Calculated properties

Calculations on trigonal Ge2Ti2Te5 (space group No. 164) (under uniaxial strain of -1% in the [11-20] direction) with rev-vdW-DF2 yield a ⟨ε⊥⟩ of 0.326 %.
With PBE+D3(BJ), we obtain for trigonal Sn2Mo2S7Se (space group No. 156) (under uniaxial strain of +0.5% in the [11-20] direction) a ⟨ε⊥⟩ of -0.123 %.
Calculations on rhombohedral InGaO3 (space group No. 161) (under uniaxial strain of +1.6% in the [11-20] direction) with DFT-PBEsol yield a ⟨ε⊥⟩ of -0.517 %.
Calculations on trigonal ordered Cd0.5Hg0.5S (space group No. 156) (under uniaxial strain of +1% in the [11-20] direction) with DFT-PBEsol yield a ⟨ε⊥⟩ of -0.372 %.
Calculations on Ba2ZrPbO6 (space group P4/mmm) (-3% uniaxial strain along [001]) with DFT-PBEsol yield a ⟨ε⊥⟩ of 0.693 %.
With rev-vdW-DF2, we obtain for hexagonal TaWSe2Te2 (space group No. 187) (under uniaxial strain of -2% in the [1-100] direction) a ⟨ε⊥⟩ of 0.453 %.
Calculations on trigonal WMoS3Se (space group No. 156) (under uniaxial strain of -3.6% in the [0001] direction) with PBE+D3(BJ) yield a ⟨ε⊥⟩ of 0.206 %.
Calculations on rhombohedral GeBiSbTe4 (space group No. 166) (under uniaxial strain of +1% in the [1-100] direction) with rVV10 yield a ⟨ε⊥⟩ of -0.364 %.